DFT (r2SCAN) predicts that a Zn atom (bonded to 4 O; 3.58 Å from the defect) at an O vacancy holding one H (charge +1; as H on metal; the missing O was bonded to 1 In, 1 Ga and 2 Zn; nearest metals Zn at 1.6 Å, In at 2.0 Å, Ga at 2.5 Å, Zn at 3.1 Å and Zn at 3.3 Å) in amorphous In-Ga-Zn-O (In:Ga:Zn = 1:1:2) (remark: such values missed their lab check; a learned potential made the glass; includes a lasting rearrangement of the glass) has a quadrupole coupling C_Q of ⁶⁷Zn of 16.9 MHz and a field-gradient asymmetry η of 0.62.
LAK on r2SCAN geometries predicts that a Zn atom (bonded to 4 O; 3.62 Å from the defect) at an O vacancy (charge 0; the missing O was bonded to 2 In and 1 Zn; nearest metals In at 2.1 Å, In at 2.2 Å, Zn at 2.5 Å, Zn at 2.8 Å and Zn at 3.6 Å) in amorphous InGaZnO4 of low density (4.75 g/cm³) (remark: such values missed their lab check; a learned potential made the glass) has a quadrupole coupling C_Q of ⁶⁷Zn of 15.6 MHz.
DFT (r2SCAN) gives a Zn atom (bonded to 4 O; 3.13 Å from the defect) at interstitial H (charge -1; as H on metal; nearest metals Zn at 1.6 Å, Zn at 1.7 Å, Zn at 2.7 Å, Zn at 3.0 Å and Zn at 3.0 Å) in amorphous In-Ga-Zn-O (In:Ga:Zn = 1:3:6) (remark: such values missed their lab check; a learned potential made the glass; usually not the lowest form at this charge) a quadrupole coupling C_Q of ⁶⁷Zn of 12.3 MHz and a field-gradient asymmetry η of 0.30.
HSE06 on r2SCAN geometries gives a Zn atom (bonded to 4 O; 3.73 Å from the defect) at an O vacancy (charge +2; the missing O was bonded to 1 Ga and 3 Zn; nearest metals Zn at 2.3 Å, Zn at 2.4 Å, Ga at 2.7 Å, Zn at 2.7 Å and Zn at 3.2 Å) in amorphous Ga-Zn oxide (Ga:Zn = 1:5) (remark: such values missed their lab check; a learned potential made the glass) a quadrupole coupling C_Q of ⁶⁷Zn of 15.3 MHz.